First-principles data

Q: What does RPBE-D3//r²SCAN+rVV10 give for HNMe2 adsorbed on Si(111), with one CH3 on each top Si atom (coverage 0.87 per nm², intact) (remark: not checked against measurements)?
A: The adsorption energy (negative if bound) is -0.26 eV.

Task: estimate the PBE0-D3(BJ)/SMD//B3LYP-D4 result for Ta–O bond cleavage in TaO(OH)$_2$-OTaO(OH)$_2$ (Ta$_2$O$_5$ cluster model) by HF$_2$⁻ and NH$_4$⁺ in aqueous solution (3 further explicit waters, etchant at 1 mol/L, its parts already together, a path on which the metal first binds the new group) (remark: this method missed its lab check; includes the metal's uptake of water; the metal may hold too few waters; forms with a further bridge, which can be much lower, were left out).
Answer: Gibbs energy of the reactant complex relative to the separated reactants (25 °C) -39.2 kJ/mol, Gibbs energy of the first transition state relative to the separated reactants (Ta-F forms, 25 °C) -28.2 kJ/mol, Gibbs energy of the first intermediate relative to the separated reactants (with the bond whole and a new group other than water on the metal, 25 °C) -90.3 kJ/mol, Gibbs energy of the second transition state relative to the separated reactants (Ta-F forms, 25 °C) -65.1 kJ/mol, Gibbs energy of the second intermediate relative to the separated reactants (with the bond whole and a new group other than water on the metal, 25 °C) -129.3 kJ/mol and Gibbs energy of the third transition state relative to the separated reactants (3 H transfers, 25 °C) -81.6 kJ/mol

Task: estimate the ωB97M-V//ωB97X-D3(BJ) result for gaseous MoBr2(CO)3 (name: dibromotricarbonylmolybdenum) (remark: not checked against measurements; a ground state's spin is unsure).
Answer: vertical ionization energy 8.67 eV, adiabatic ionization energy 8.01 eV, vertical electron affinity 2.42 eV and adiabatic electron affinity 3.21 eV

Task: estimate the RPBE//rev-vdW-DF2 result for the reaction Cu(hfac)2* → Cu(CF3C(O)CC(CF3)O)(hfac)* + H* on Al-terminated θ-CuAl2(001) precovered with 1.1 hfac per nm² (1.83 nm² cell, hfac: hexafluoroacetylacetonate) (remark: the surface itself rearranges; the layer rearranges into a higher form than its reference, and a lower one may exist).
Answer: activation barrier from the adsorbed reactant 2.43 eV, energy of the transition state relative to the gas-phase reactant 0.75 eV and energy of the transition state less that on the clean surface, both relative to the gas 1.69 eV